Calculated properties

PBEsol gives Si defect model 899939 (atoms added: 1 N and 2 O, atoms removed: 2 Si, net charge: −1) an energy from the start of -0.32 eV.
PBEsol predicts that MgO: MgO with 2 B, 1 C and 2 O added, and 2 Mg removed, structure 004ffe has an energy from the start of -0.30 eV.
PBEsol predicts that Ru: the Ru(0001) surface with 1 N, 1 O, 1 Ru and 1 H added, structure 7dcce8 has an energy from the start of -0.01 eV.
PBEsol gives Ge: the Ge(001) surface with 3 O and 2 H added, structure eede13 an energy from the start of -1.90 eV.